{"formula": "La3 Ni2 Pt7", "sg": "R-3m, #166", "xc": "r²SCAN", "La 5d partial density of states at the Fermi level per eV per La atom": 0.54, "La 4f partial density of states at the Fermi level per eV per La atom": 0.070, "Ni 3d partial density of states at the Fermi level per eV per Ni atom": 0.55, "Pt 5d partial density of states at the Fermi level per eV per Pt atom": 0.27}